Simulation summary

Compound; System; Theory; Remark; Solute binding energy relative to a substitutional site in bulk WSi2, negative if bound [eV]
Ti substituting for W at the coincidence interface of tetragonal WSi2(110) with Ti-terminated TiN(111); substituting on the most compressed W site, one solute atom per 0.71 nm², matched at 4:9 surface cells, rotated by 0.2°, TiN strained by 1.2% and 0.4%; DFT (r2SCAN); "not checked against measurements; an idealized interface, with no sites tried inside the TiN"; 0.03